compound; system; functional; remark; nearest Cu neighbour distance from the Sn solute [Å]; nearest Mo neighbour distance from the Sn solute [Å]; net atomic charge of the Sn solute (Bader) [e]; V_Voronoi of the Sn solute [Å³]
Sn segregated to the coincidence interface between Cu(111) and Mo(110); most favourable solute site, one atom per 1.11 nm² of interface, 10:8 surface-cell matching, twisted by 5.3°, Mo lattice strained 0.3% and -1.7%; DFT-r2SCAN; an idealized interface, with no sites tried inside the Mo; 2.58; 2.76; 0.17; 13.7